Simulation summary

| Compound | Symmetry | Case | Theory | Remark | Density of states within about 0.2 eV of the Fermi level [states/eV per atom] |
|---|---|---|---|---|---|
| tetragonal Ir4Ni3Ga | I4/mmm | - | DFT (LDA) | - | 1.200 |
| cubic ZrPt7 | Fm-3m | - | MVS | - | 0.873 |
| tetragonal Mn7Ni | I4/mmm | - | DFT-PBEsol | not the ground state; doubtful | 1.371 |
| monoclinic Ti2HfS4Se2 | Cm | with the lattice vectors of Ti2PtS4Se2 | rev-vdW-DF2 | - | 0.200 |